Simulation summary

compound; symmetry; functional; remark; formation energy [eV per atom]; lab value
InBP2; #115; PET-OMAD-S (machine-learned potential); -; 0.03; -
Co-Pt-Mn compound Co3Pt2Mn2; #139; DFT-PBE; -; -0.02; -
tin cadmium selenide (SnCdSe2); #123; DFT-PBEsol; -; -0.45; -
Co-Al compound CoAl2; #164; MACE-MPA-0 (machine-learned potential); -; -0.22; -
calcium bismuth niobium oxide (Ca2BiNbO6); #38; AM05; -; -2.42; -
MgCuPI; #25; DFT-PBEsol; -; -0.28; -
WHfCSi; R3m; DFT (LDA); doubtful: it includes the strain energy of another functional's geometry; -0.39; -
L10 TiGa; -; MACE-MPA-0 (machine-learned potential); -; -0.48; -
TiMnSi2; Pmn21; DFT-PBEsol; -; -0.58; -
sodium palladium hydride (Na2PdH4); #139; DFT (r2SCAN); doubtful: it includes the strain energy of another functional's geometry; -0.32; -
Al4PAs2Sb; #25; DFT (LDA); doubtful: it includes the strain energy of another functional's geometry; -0.40; -
scandium indium aluminum nitride (ScInAlN3); #44; DFT-PBE; -; -0.80; -
barium sodium sulfide (BaNa2S2); #164; DFT-PBEsol; -; -1.50; -
ordered ZrSi0.5Ge0.5; #47; PET-OMat-S (machine-learned potential); -; -0.58; -
CdHg2SeTe2; P3m1; PET-OMAD-S+D3(BJ) (machine-learned potential); -; -0.16; -
wurtzite AlN; P63mc; DFT (LDA); doubtful: it includes the strain energy of another functional's geometry; -1.72; formation enthalpy -318.6 kJ/mol (hexagonal)
copper gallium telluride (CuGaTe2); #160; optB88-vdW; -; -0.05; CuGaTe2 (I-42d): formation enthalpy -168.2 kJ/mol, or -0.4358 eV/atom
potassium sodium gallium oxide (KNaGa2O4); #1; SevenNet-0 (machine-learned potential); -; -1.75; -
W-Cu compound W3Cu; #10; PET-OMAD-S (machine-learned potential); -; 0.29; -
Cu-Ti-Al compound Cu4Ti3Al; #229; DFT (LDA); doubtful: it includes the strain energy of another functional's geometry; -0.10; -
Sb2Ba2CuO6; I4/mmm; DFT (r2SCAN); doubtful: it includes the strain energy of another functional's geometry; -1.70; -
NbW3Ge2Si6; Cm; DFT-PBE; doubtful: it includes the strain energy of another functional's geometry; -0.26; -
ordered Ga0.6Al0.4P; #160; DFT (LDA); doubtful: it includes the strain energy of another functional's geometry; -0.49; -
ordered Sc0.5In0.5N; #38; SCAN; doubtful: it includes the strain energy of another functional's geometry; -1.02; -